Simulation summary

1. CH6BeBr3P (Pc): r²SCAN+rVV10 hole effective mass along the b axis 7.2 m_0, mh* at 7° from [10−1] 48 m_0
2. La3AsO3 (R-3): r2SCAN basal-plane hole effective mass 1.8 m_0, hole effective mass along [001] 34 m_0
3. C9H11ClN6O2 (P2_1): r²SCAN+rVV10 hole effective mass along the b axis 5.8 m_0
4. La2O6SnSr (R-3): r2SCAN basal-plane hole effective mass 1.1 m_0, hole effective mass along [001] 2.6 m_0
5. CuLiNa3O6Te (C2): r2SCAN hole effective mass at 2° from the a axis 6.7 m_0, hole effective mass along the b axis 34 m_0
6. Br2MgMnS4Sb2 (C2/m): r²SCAN+rVV10 hole effective mass along the b axis 2.2 m_0, effective hole mass mh along the reciprocal axis a* 2.9 m_0, hole effective mass along [001] 11 m_0
7. MgO8Pb2Te (Cmmm): r2SCAN mh* (∥ a) 1.8 m_0, hole effective mass along the b axis 1.9 m_0, hole effective mass along [001] 2.2 m_0
8. rutile F2Mn (P4_2/mnm): r²SCAN+U basal-plane hole effective mass 20 m_0, hole effective mass along [001] 1.6 m_0